Calculated properties

* Ti4Pt4Ge3Si [R3m], V substituting for Ti (site 1 of 4), 1 in 12: HSE06 hybrid DFT calculated ε(lowest unoccupied) − ε(highest occupied) 1.118 eV, net spin magnetic moment per cell 1 Bohr magnetons, largest local magnetic moment (spin contribution) 1.508 Bohr magnetons
* Ta3Nb2Au [#123], neutral Au monovacancy, periodic cell with 24 atoms: DFT (PBEsol) N(E) within ~0.4 eV of EF 0.986 states/eV per atom
* TiAuTl [#216]: DFT (PBEsol) bulk modulus B0 113 GPa
* Zr2N2Te [#164], neutral N monovacancy, periodic cell with 30 atoms: SCAN+rVV10 N(E) within ~0.4 eV of EF 0.191 states/eV per atom
* SnSiO4 [Cmmm], Ge substituting for Si, 1 in 4: SG4 substitutional energy 2.59 eV
* MoCr2 (10-10) surface [#194], thickness t = 8.2 Å: DFT (PBEsol) work function φ 4.54 eV
* CsHgFCl2 (0 1 0) surface [#11], thickness t = 6.7 Å: r2SCAN meta-GGA (remark: doubtful: the cells may differ in a second way, such as a distortion that only some of them made, so their differences needn't come from the stated change) ionization energy 6.44 eV
* Hf5Te4 [#87]: DFT (PBEsol) ΔEf -0.71 eV per atom
* MnNiSn [F-43m]: SevenNet-0 (machine-learned potential) (remark: without LO-TO splitting) highest Γ-point phonon frequency 200 cm⁻¹
* YScSe2 (11-20) surface [#160], thickness t = 7.6 Å: r2SCAN meta-GGA N(E) within ~0.2 eV of EF 0.636 states/eV per atom
* Cs2AgAuCl4F2 [#69]: r2SCAN meta-GGA (remark: doubtful: two programs disagree under PBEsol) average electron effective mass 0.67 m_0
* Ba5Ga2Al3Sn [#187], Ga-site Cu, on 1 of 6 sublattice sites: r2SCAN meta-GGA N(E) within ~0.4 eV of EF 0.371 states/eV per atom
* MnCo5Ga4 [P4/mmm], (110) surface, 8.0 Å film: BEEF-vdW (remark: doubtful: it includes the strain energy of another functional's geometry) surface energy per unit area 1.61 J/m²
* SrCuNiF6 [C2], neutral Cu interstitial, 27-atom cell: TASK net spin magnetic moment per cell 8 Bohr magnetons, largest local magnetic moment (spin contribution) 1.785 Bohr magnetons
* Rb2CdF2Cl2 (1 0 0) surface [#139], thickness t = 9.1 Å: r2SCAN+D3(BJ)-ATM ionization energy 6.39 eV
* IrCu7 [#225], Cu-site Ag (next to 10 Cu and 2 Ir), on 1 of 28 sublattice sites: BEEF-vdW N(E) within ~0.4 eV of EF 0.481 states/eV per atom
* Mg3Ag4Al [#139], Mg-site Au (14-fold site), with 6.67% gold: r2SCAN meta-GGA unit-cell parameter a 4.588 Å, c lattice constant 13.18 Å, average distance from the dopant site to its 14 nearest neighbors 3.028 Å, lattice volume change on a per-atom basis -0.428 %
* La2SbTe3 (1 0 0) surface [#129], thickness t = 11.1 Å: r2SCAN meta-GGA N(E) within ~0.2 eV of EF 0.456 states/eV per atom
* BaPdIn (0 0 1) surface [#12], thickness t = 5.7 Å: r2SCAN meta-GGA work function φ 2.09 eV
* ScIn3Cr2O12 [#38]: evGW0@PBEsol median optical excitation energy 8.191 eV
* Sr2Zn3O5 [#71], neutral O monovacancy (site 3 of 3), periodic cell with 50 atoms: r2SCAN meta-GGA average nearest-neighbor outward relaxation at the defect site -0.111 Å, largest displacement magnitude among host-lattice atoms 0.249 Å
* ordered W0.625Mo0.375 [#123]: DFT (PBEsol) N(E) within ~0.4 eV of EF 0.549 states/eV per atom
* MgLaPd2 (10-10) surface [#166], thickness t = 7.8 Å: SevenNet-0 (machine-learned potential) surface energy per unit area 0.88 J/m²
* beta-Mn-type Mo3Al2C, Al-site Tl, on 1 of 8 sublattice sites: r2SCAN meta-GGA substitutional energy 2.10 eV